First-principles data

Within TASK, V_N near the Si3N4/Si(001) interface (d = 0.1 Å into Si from interface 1, 3 bonded Si neighbours) (remark: one site in one model; the same calculation in HSE06 missed its lab check) is found to have a transition level above valence band of Si (+1/0) of 0.07 eV and a transition level above valence band of Si (0/-1) of 0.51 eV.
a regular Si-Si bond near the SiO2/Si(001) interface (model 3) (1.5 Å on the Si side of interface 1, site with 1 O and 3 Si bonded neighbours) was studied in HISS (remark: one site in one model; one charge is only metastable; the same calculation in HSE06 missed its lab check), where its transition level above valence band of Si (+2/0) equals -0.60 eV.
Within TASK, N substituting for the Si atom at a dangling-bond site (three Si back bonds) near the HfO2/Si(001) interface (d = 0.7 Å into Si, interface 2: lower Si(001)/HfO2) (remark: one site in one model; its depth differs with its charge; the same calculation in HSE06 missed its lab check) is found to have a transition level above valence band of Si (0/-2) of 0.93 eV.
Within r²SCAN, interstitial H near the interface of Si4O5N2 on Si(001) (8.2 Å into the Si from interface 2, bonded to 2 Si at charge +1, bonded to 1 Si at charge -1) (remark: one site in one model; the same calculation in HSE06 missed its lab check) is found to have a transition level above valence band of Si (+1/-1) of 0.60 eV.
interstitial oxygen near the interfaces of a HfO2/SiO2 bilayer dielectric on Si(001) (0.6 Å into Si from interface 1, upper Si(001)/SiO2 interface, 2 Si bonds at q = 0, 2 Si bonds at q = -2) was studied in TASK (remark: one site in one model; a metastable level in HSE06; the same calculation in HSE06 missed its lab check), where its transition level above valence band of Si (-1/-2) equals 0.39 eV.
V_O near the Al2O3/Si(001) interface (interface 2 between the lower (001) face of Si and amorphous Al2O3, 3.8 Å into the Al2O3, 3 Al nearest neighbours) was studied in r²SCAN (remark: one site in one model; includes a wider rearrangement of the stack; not converged with the cell's size; an unsure charge correction; a lower structure may be missing; the same calculation in HSE06 missed its lab check), where its transition level above valence band of Si (+2/0) equals 0.20 eV.